Computed values

pristine (100) surface of TiN, reaction [CH3O]* + Mo(CO)6 → [CH3O]Mo(CO)5* + CO at a full inhibitor layer of trimethoxy(propyl)silane (bound by Si(nPr)(OMe)3 → SiC5H13O2* + CH3O*; 1.7 per nm²), less one molecule per cell,, 1.78 nm² cell, gas at 10 Pa by transition-state theory on rev-vdW-DF2//r2SCAN+rVV10 (remark: not checked against measurements; an upper limit; with estimated vibrations) -> log10 of the reactive uptake coefficient at 250 °C -1.3